| compound | method | remark | Δ_rE for separately adsorbed species [eV] |
|---|---|---|---|
| the reaction CHCHCCHCHCHC* → CCHCHCHC* + C2H2* on Rh(100) | RPBE//rev-vdW-DF2 | not checked against measurements | -0.19 |